DFT results

[r²SCAN] Y3Sc2 in C2/c, No. 15: mean Bader charge (Sc) = -0.55 e
[r²SCAN] Ca2MnGaS5 in Cmc21: rms displacement at 298 K (Ga, a) = 0.087 Å, rms displacement at 298 K (Ga, b) = 0.105 Å, rms displacement at 298 K (Ga, c) = 0.095 Å, rms displacement at 298 K (S, a) = 0.094 Å, rms displacement at 298 K (S, b) = 0.107 Å, rms displacement at 298 K (S, c) = 0.097 Å